DFT results

compound, symmetry, system, method, result
PtS6Te2, C2/m, -, HSE06+D3, lattice parameter along the a axis 11.96 Å; lattice constant b 3.583 Å; unit-cell edge length c 11.19 Å; crystal density 4.856 g/cm3; mean nearest-neighbour (NN) spacing 2.428 Å; lattice angle β of the conventional cell 113.5 °
AuBa2Bi3Pd4, P-4m2, fixed Ba2Pd4AuSb3 cell, HSE, density of electronic states g(E) within roughly 0.2 eV on either side of the Fermi level 0.376 states/eV per atom
GaO4ScZn, R3m, "(0001) biaxial strain, ε_∥ = +2.4%, ε_⊥ = 0", PET-OMAD-S+D3(BJ) (machine-learned potential), strain energy 15.68 meV atom⁻¹; mean biaxial stress (tension positive) 8.904 GPa
GaMgN3Si, Cc, -, PBE0, computed bandgap 5.70 eV
Br6Ge2Sn, C2/m, -, HSE, effective mass of electrons 0.40 mₑ
Pb3CdTe4, P-43m, -, r²SCAN, crystal density 5.762 g/cm3; mean nearest-neighbour (NN) spacing 2.976 Å; lattice parameter along the a axis 7.105 Å; average nearest-neighbor distance at the 4-coordinate Cd site 2.871 Å
Li2O6SeSi, R3, -, r²SCAN, hole effective mass m_h* harmonically averaged over directions 2.971 mₑ; Hill shear modulus 60.98 GPa; Young's modulus (Voigt–Reuss–Hill average) 154.7 GPa; stiffness matrix element C11 363.7 GPa; stiffness matrix element C12 117.2 GPa
Cs3FO4S, I4/mcm, -, r²SCAN, ΔE_f -2.27 eV/atom